- CdAsS3 in C2/m: r2SCAN+rVV10 density 4.09 g/cm³, energy above competing phases 60 meV/atom, cohesive energy 3.06 eV/atom
- UNi2Sn in Fm-3m: DFT-r2SCAN density 11.54 g/cm³, energy above competing phases 45 meV/atom, cohesive energy 4.77 eV/atom, states at Fermi level 1.26 per eV per atom
- zinc-blende GaAs in F-43m: DFT-r2SCAN density 5.27 g/cm³, cohesive energy 3.30 eV/atom; vs observed: density 5.34 g/cm³ (single crystal), cohesive energy 3.17 eV per atom (enthalpy of atomisation)
- Li2CdSiSe4 in I-42m: r2SCAN+rVV10 density 4.15 g/cm³, energy above competing phases 8 meV/atom, cohesive energy 3.47 eV/atom
- cubic GaSb: r2SCAN+rVV10 density 5.59 g/cm³, energy above competing phases -206 meV/atom, cohesive energy 3.12 eV/atom; vs observed: density 5.6146 g/cm³ (zinc blende, 300 K, X-ray density), cohesive energy 587 kJ/mol (heats of formation)
- tetragonal CaTiO3 in I4/mcm: DFT-r2SCAN density 4.04 g/cm³, energy above competing phases 19 meV/atom, cohesive energy 6.48 eV/atom; vs observed: CaTiO3 (orthorhombic phase II, Pnma): density 4.1 g/cm³ (298 K)
- Ti3VC2Sb2 in P3m1: DFT-r2SCAN density 6.60 g/cm³, energy above competing phases 32 meV/atom, cohesive energy 5.56 eV/atom, states at Fermi level 0.43 per eV per atom
- NdHoZr2O7 in Imma: DFT-r2SCAN density 6.77 g/cm³, energy above competing phases 37 meV/atom